NbAl3 (I4/mmm), W on Al's site, the lowest of the inequivalent sites, rich limits set by the pure elements or spontaneous vacancies, ignoring other compounds by RPBE on r2SCAN geometries (remark: not checked against measurements) => solution energy (Nb-rich, W from bulk W) 1.65 eV, solution energy (Al-rich, W from bulk W) 2.21 eV
RuTi (Pm3̄m), substitutional Mn on the Ru site by optB86b-vdW on r2SCAN geometries (remark: not checked against measurements) => solution energy (against bulk Mn and bulk Ru) 0.61 eV